Computed values

CsCu3SSe [Cm, #8] by PET-OMAD-S (machine-learned potential) → mean atomic volume 27 Å^3/atom
La8Rh5Ag [I-4, #82], point defect Cu_Rh (site 2 of 2), substituted fraction x = 1/10 by DFT-HSE06 → density of states N(E) averaged over approximately E_F ± 0.4 eV 0.571 states/eV per atom
BaCF(010) [C2/m, #12], 8.7 Å slab by DFT-PBEsol (remark: doubtful: the cell isn't fully relaxed) → surface formation energy 0.5 J/m^2
BeZn3S4(100) [I-42m, #121], 13.1 Å slab by vdW-DF2 → EA 5.5 eV
ordered Mg0.4Cd0.6S0.2Te0.8(100) [Imm2, #44], 6.7 Å slab by DFT-PBEsol → surface formation energy 0.3 J/m^2
ordered SnS1.2Se0.8 [Cm, #8], point defect Al_Sn (next to 6 S), substituted fraction x = 1/10 by PET-OMat-S+D3(BJ) (machine-learned potential) → energy of substitution -0.8 eV
CoIn2(010) [Fddd, #70], 4.7 Å slab by DFT-r2SCAN → density of states N(E) averaged over approximately E_F ± 0.2 eV 0.533 states/eV per atom, spin polarization P close to the Fermi level -14.76 %, maximum site-projected spin moment 1.651 μB
MnNi5 [Cmmm], (010) surface, 15.7 Å film by DFT (LDA) (remark: doubtful: it includes the strain energy of another functional's geometry) → surface formation energy 3.0 J/m^2
CsRbTlSb(010) [Imm2, #44], 6.2 Å slab by r2SCAN+SOC → ionization energy 1.4 eV
Sr2ZnSb2 [Cmc21, #36], point defect Al_Zn, substituted fraction x = 1/6 by DFT-r2SCAN → lattice parameter a 4.719 Å, unit cell dimension b 17.41 Å, cell parameter along the c axis 7.909 Å, ⟨d_NN⟩ (dopant site, 4-fold coordination) 2.794 Å, lattice volume change on a per-atom basis 0.414 %
TaPd3, (10-10)-cut slab, thickness ≈ 14 Å, indexed as {10-10} in the underlying hexagonal cell, Au substituted for the outermost Pd by DFT-PBEsol → calculated band-gap energy 0.0 eV
ordered YSc1.5Al0.5N3 [C2, #5], neutral point defect V_Al, 48-atom cell, μ_i = μ_i(pure element) by SevenNet-0 (machine-learned potential) → formation energy 4.4 eV
ordered Hf2Se0.5S0.5 [P-6m2, #187], point defect P_S, substituted fraction x = 1/4 by DFT-PBEsol → energy of substitution 0.6 eV
In10N2As5PSb2 [Pm, #6] by DFT-PBEsol → enthalpy of formation 0.0 eV atom⁻¹
ordered Cd0.6Zn0.4Se [Cm, #8] by r2SCAN+D3(BJ)-ATM → mean atomic volume 26 Å^3/atom
Cs2PdSeTe [Cm], Bi substituting for Te, 1 in 7 by DFT-HSE06 → energy of substitution 1.8 eV
Ti4NiZn [P4/mmm, #123] by DFT-r2SCAN → enthalpy of formation -0.2 eV atom⁻¹
AgGaO2 [Pna21], (010) surface, 3.5 Å film by DFT-r2SCAN → ionization energy 6.4 eV
pyrochlore gadolinium titanate, point defect F_O (next to 4 Gd), substituted fraction x = 1/28 by DFT-PBEsol → net spin magnetization integrated over the cell 55 μB, maximum site-projected spin moment 6.811 μB
ScBi3Sb2Te9 [P3m1, #156], neutral point defect Sb_Bi (site 3 of 3), 45-atom cell, μ_i = μ_i(pure element) by MACE-MPA-0+D3(BJ) (machine-learned potential) → formation energy 0.4 eV
Ge2Si5C5Sn2 [R3m, #160], point defect Al_Ge (site 2 of 2), substituted fraction x = 1/6 by DFT-PBEsol (remark: doubtful: it relaxed to a cell whose proportions differ from the given one's by over 8%) → density of states N(E) averaged over approximately E_F ± 0.4 eV 0.165 states/eV per atom
Ti8FeCoRh2 [I4/mmm] by DFT-r2SCAN → density of states N(E) averaged over approximately E_F ± 0.4 eV 0.781 states/eV per atom, energy relative to the composition-weighted average of Ti4CoRh and Ti4FeRh in their P4/mmm forms -0.544 meV/atom
In7P5As2 [I-4m2, #119], point defect Pb_In (site 2 of 4), substituted fraction x = 1/14 by DFT-HSE06 (remark: doubtful: it includes the strain energy of another functional's geometry) → energy of substitution 1.6 eV
Ca3Mg3In8 [C2/m, #12], neutral point defect Mg_Ca (17-fold site), supercell size: 28 atoms by DFT-PBEsol → density of states N(E) averaged over approximately E_F ± 0.4 eV 0.383 states/eV per atom